DFT results

Task: estimate the LAK on r2SCAN geometries result for a Zn atom (bonded to 4 O at 1.95 to 2.18 Å) in amorphous InGaZnO4 with a low mass density of 5.24 g cm⁻³ (pristine, quenched model 4) (remark: such values missed their lab check; a learned potential made the glass).
Answer: ⁶⁷Zn quadrupole coupling constant (C_Q) 25.6 MHz